Calculations on orthorhombic Pd<sub>8</sub>Cu<sub>2</sub>S (space group No. 71) with r2SCAN yield a quadrupole coupling size (S) of 5.21 MHz and a highest NQR line (S) of 2.69 MHz.
Calculations on hexagonal Hf<sub>3</sub>Zr<sub>3</sub>GeSb<sub>2</sub> (space group No. 189) with r2SCAN yield a quadrupole coupling size (Zr) of 24.5 MHz, a highest NQR line (Zr) of 6.70 MHz, a field gradient Vzz (Ge) of -6.50 ×10²¹ V/m², a field gradient's asymmetry (Ge) of 0.00, a quadrupole coupling size (Ge) of 30.8 MHz and a highest NQR line (Ge) of 5.14 MHz.
With r2SCAN, we obtain for rhombohedral Ti<sub>3</sub>NbC<sub>2</sub> (space group No. 166) a quadrupole coupling size (Nb) of 1.67 MHz and a highest NQR line (Nb) of 0.279 MHz.
Calculations on triclinic C<sub>14</sub>H<sub>15</sub>BrClN<sub>3</sub>O<sub>3</sub> (space group No. 2) with r2SCAN+rVV10 yield a quadrupole coupling size (Cl) of 71.9 MHz and a highest NQR line (Cl) of 36.1 MHz.
Calculations on monoclinic Y<sub>2</sub>Rh<sub>2</sub>Ga (space group No. 15) with r2SCAN yield a quadrupole coupling size (Ga) of 24.8 MHz and a highest NQR line (Ga) of 12.4 MHz.
Calculations on rhombohedral Ca<sub>2</sub>MnPt<sub>3</sub> (space group No. 166) with r2SCAN yield a quadrupole coupling size (Mn) of 57.6 MHz and a highest NQR line (Mn) of 17.3 MHz.
Calculations on orthorhombic SrCaTi<sub>2</sub>O<sub>6</sub> (space group No. 26) with r2SCAN yield a quadrupole coupling size (Ca) of 1.28 MHz, a highest NQR line (Ca) of 0.273 MHz, a field gradient Vzz (Ti) of 0.54 ×10²¹ V/m², a field gradient's asymmetry (Ti) of 0.15, a quadrupole coupling size (Ti) of 3.24 MHz and a highest NQR line (Ti) of 0.694 MHz.
Calculations on tetragonal Ba<sub>2</sub>CuUO<sub>6</sub> (space group No. 87) with r2SCAN+U yield a quadrupole coupling size (Cu) of 87.7 MHz and a highest NQR line (Cu) of 43.8 MHz.
Calculations on rhombohedral Mg<sub>2</sub>Al<sub>3</sub>VS<sub>8</sub> (space group No. 166) with r2SCAN yield a quadrupole coupling size (Al) of 1.41 MHz, a highest NQR line (Al) of 0.396 MHz, a field gradient Vzz (V) of -7.49 ×10²¹ V/m², a field gradient's asymmetry (V) of 0.82, a quadrupole coupling size (V) of 9.42 MHz and a highest NQR line (V) of 1.87 MHz.
Calculations on RbCoOsP2 (space group I-4m2) with r2SCAN yield a quadrupole coupling size (Co) of 7.57 MHz, a highest NQR line (Co) of 1.62 MHz, a field gradient Vzz (P) of -3.21 ×10²¹ V/m² and a field gradient's asymmetry (P) of 0.86.
Calculations on monoclinic KZrVO<sub>5</sub> (space group No. 15) with r2SCAN yield a quadrupole coupling size (Zr) of 96.0 MHz, a highest NQR line (Zr) of 28.2 MHz, a field gradient Vzz (V) of -1.45 ×10²¹ V/m², a field gradient's asymmetry (V) of 0.11, a quadrupole coupling size (V) of 1.82 MHz and a highest NQR line (V) of 0.390 MHz.
Calculations on tetragonal Sc<sub>2</sub>CoNi<sub>3</sub>Si<sub>4</sub> (space group No. 115) with r2SCAN yield a quadrupole coupling size (Co) of 10.8 MHz and a highest NQR line (Co) of 2.32 MHz.
With r2SCAN, we obtain for orthorhombic Cu<sub>2</sub>Cr<sub>3</sub>HfS<sub>8</sub> (space group No. 53) a quadrupole coupling size (Hf) of 235 MHz and a highest NQR line (Hf) of 50.4 MHz.
Calculations on monoclinic Cs<sub>2</sub>SrCu<sub>2</sub>Cl<sub>6</sub> (space group No. 12) with r2SCAN+rVV10 yield a quadrupole coupling size (Sr) of 15.6 MHz, a highest NQR line (Sr) of 2.55 MHz, a field gradient Vzz (Cu) of 12.1 ×10²¹ V/m², a field gradient's asymmetry (Cu) of 0.02, a quadrupole coupling size (Cu) of 64.1 MHz and a highest NQR line (Cu) of 32.1 MHz.
Calculations on Hf2Co2In (space group Immm) with r2SCAN yield a quadrupole coupling size (Co) of 35.2 MHz, a highest NQR line (Co) of 7.55 MHz, a field gradient Vzz (In) of 15.8 ×10²¹ V/m², a field gradient's asymmetry (In) of 0.51, a quadrupole coupling size (In) of 295 MHz and a highest NQR line (In) of 48.1 MHz.
With r2SCAN+U, we obtain for rhombohedral CaTiMo(PO<sub>4</sub>)<sub>3</sub> (space group No. 161) a quadrupole coupling size (Ti) of 2.30 MHz, a highest NQR line (Ti) of 0.492 MHz, a field gradient Vzz (Mo) of 2.27 ×10²¹ V/m², a field gradient's asymmetry (Mo) of 0.00, a quadrupole coupling size (Mo) of 1.21 MHz and a highest NQR line (Mo) of 0.363 MHz.